Task: estimate the GGA-PBEsol result for Mg2CdZnO4 (space group P4mm).
Answer: Debye temperature from elastic constants 526.8 K

Q: What does HSE03 give for In4 N1 P2 Sb1 (space group P-4m2)?
A: The Debye temperature from elastic constants is 273.5 K.

Task: estimate the HSE result for La1 Lu1 O6 Y2 (space group P3m1).
Answer: Debye temperature from elastic constants 328.2 K

Task: estimate the GGA-PBEsol result for In2 S3 Sn1 Te2 (space group P1).
Answer: Debye temperature from elastic constants 130.3 K

In the lab, TiO2 (rutile, P42/mnm) shows a Debye temperature of 778.1 K (298 K, from elastic constants, Hill average of single-crystal elastic constants, resonance).
Q: What does r²SCAN give for TiO2-B?
A: The Debye temperature from elastic constants is 627.6 K.

Task: estimate the MACE-MPA-0 (machine-learned potential) result for C2 Ca1 O6 Sr1 (space group R-3).
Answer: Debye temperature from elastic constants 417.8 K

Task: estimate the GGA-PBEsol result for cubic perovskite CsVF3.
Answer: Debye temperature from elastic constants 368.4 K

Q: What does GGA-PBEsol give for Cd5 Mg1 Se2 Te4 (space group P3m1)?
A: The Debye temperature from elastic constants is 165.3 K.

Task: estimate the GGA-PBEsol result for Ru3 Sc2 Si3 Zr1 (space group Amm2).
Answer: Debye temperature from elastic constants 511.1 K

Task: estimate the SOGGA result for As2 Cs2 K2 Zn1 (space group R-3m).
Answer: Debye temperature from elastic constants 144.8 K

Task: estimate the GGA-PBEsol result for ScTa5 (space group Cmmm).
Answer: Debye temperature from elastic constants 243.0 K

Task: estimate the r²SCAN result for Al1 Ga1 In2 Te4 (space group P1).
Answer: Debye temperature from elastic constants 160.6 K

Task: estimate the GGA-PBEsol result for Ba2 C1 Cl2 N2 (space group C2/m).
Answer: Debye temperature from elastic constants 211.3 K

Q: What does r²SCAN give for Fr1 Ga1 O2 (space group I-42d)?
A: The Debye temperature from elastic constants is 264.9 K.

Task: estimate the PET-OMAD-S (machine-learned potential) result for InAl2P3 (space group Pmn21).
Answer: Debye temperature from elastic constants 399.5 K

Q: What does PET-OMAD-S (machine-learned potential) give for Be4 K1 Li2 Na1 P2 Sb2 (space group Cm)?
A: The Debye temperature from elastic constants is 342.6 K.